With PBEsol ΔSCF on r2SCAN+rVV10 geometries, we obtain for a surface Hf atom (bonded to 6 O; 2.3 Å below the adsorbate-free surface's top heavy atom) beside intact adsorbed hexafluoroacetylacetone (enol) on hydroxylated m-HfO₂(-111) with 2.3 terminal OH, 2.3 bridging OH and 2.3 H₂O per nm² (coverage = 0.76/nm2) (remark: its lab check passed, but had no case like this; its calibration, in a metal, may not carry over; at best metastable, as a reacted form is lower; a bond of the surface opens; less sure for a transition metal in a compound) a Hf 4f7/2 binding energy (referenced to the vacuum level of the adsorbate-free surface, calibrated to one measured line) of 20.59 eV.